Compound  Space group  Functional  Volume [Å^3/atom]
PtTl2S2  Pbam  r²SCAN  24
LuKTe2  R-3m  HSE  35
chalcopyrite InLiSe2  I-42d  HSEsol  26
Be4IrCo3  Cmmm  GGA-PBE  9